First-principles data

OH-terminated amorphous HfO2 (6.7 OH nm⁻²), reaction O-H* + Hf(MeCp)2Me2 → O-Hf(MeCp)Me2* + MeCpH (Hf(MeCp)2Me2 = dimethylbis(methylcyclopentadienyl)hafnium) at a full inhibitor layer of butanethiol (bound by BuSH + OH* → C4H9S* + H2O; 3.3 per nm²), 1.19 nm² cell, gas at 10 Pa | transition-state theory on ωB97M-V//r²SCAN+rVV10 (remark: not checked against measurements; a higher saddle may lie on the way; a surface atom is drawn up, over an unknown barrier; an unconfirmed saddle; one patch of a glass that a learned potential made; the separated products may be too high; with estimated vibrations) | log₁₀ of the net reaction rate per surface site (s⁻¹) at 150 °C, side reactions ignored: -29.9 | log₁₀ of the net reaction rate per surface site (s⁻¹) at 250 °C, side reactions ignored: -24.7 | log₁₀ of the net reaction rate per surface site (s⁻¹) at 350 °C, side reactions ignored: -21.2
native oxide of tungsten, modeled as amorphous WO3 with 4.1 OH per nm², reaction O-H* + Hf(NO3)4 → O-Hf(NO3)3* + HNO3, 1.46 nm² cell, gas at 10 Pa | transition-state theory on optB88-vdW//r²SCAN+rVV10 (remark: r2SCAN+rVV10 missed its lab check on sticking probabilities; a higher saddle may lie on the way; an upper limit; no saddle was found; one patch of a glass that a learned potential made; the path is probably at a poor site) | log₁₀ of the net reaction rate per surface site (s⁻¹) at 150 °C, side reactions ignored: 4.1 | log₁₀ of the net reaction rate per surface site (s⁻¹) at 250 °C, side reactions ignored: 4.0 | log₁₀ of the net reaction rate per surface site (s⁻¹) at 350 °C, side reactions ignored: 4.0 | log₁₀ of the net reaction rate per surface site (s⁻¹) at 450 °C, side reactions ignored: 4.0
bare Cu(111), reaction [C2H3O2]* + HfCp2Cl2 → Cl* + [C2H3O2]Hf(C5H5)2Cl* (HfCp2Cl2 = dichlorobis(cyclopentadienyl)hafnium) at a full inhibitor layer of acetic acid (bound by AcOH → C2H3O2* + ½ H2; 6.7 per nm²), less one molecule per cell,, 1.48 nm² cell, gas at 10 Pa | transition-state theory on rev-vdW-DF2//r²SCAN+rVV10 (remark: not checked against measurements; with estimated vibrations) | log₁₀ of the net reaction rate per surface site (s⁻¹) at 150 °C, side reactions ignored: -10.7 | log₁₀ of the net reaction rate per surface site (s⁻¹) at 250 °C, side reactions ignored: -8.9 | log₁₀ of the net reaction rate per surface site (s⁻¹) at 350 °C, side reactions ignored: -7.7
non-crystalline Si3N4 with 4.3 surface NH2 and 4.3 surface NH per square nanometer, reaction Mo(CO)6 → MoC6O6(NH2)* (in which the surface's Si-N bond parts, with what it took from the surface in brackets) at a full inhibitor layer of trichloro(propyl)silane (bound by Si(nPr)Cl3 + H* → SiC3H7Cl2* + HCl; 2.6 per nm²), less one molecule per cell,, 1.16 nm² cell, gas at 10 Pa | transition-state theory on optB88-vdW//r²SCAN+rVV10 (remark: not checked against measurements; from a constrained structure, not a true saddle; its edge-sharing tetrahedra may be unusually reactive; one patch of a glass that a learned potential made; the product can fall back, so it assumes a further step that takes 1 s; the slab has a lower form; with estimated vibrations) | log₁₀ of the net reaction rate per surface site (s⁻¹) at 150 °C, side reactions ignored: -18.4 | log₁₀ of the net reaction rate per surface site (s⁻¹) at 250 °C, side reactions ignored: -15.7 | log₁₀ of the net reaction rate per surface site (s⁻¹) at 350 °C, side reactions ignored: -15.2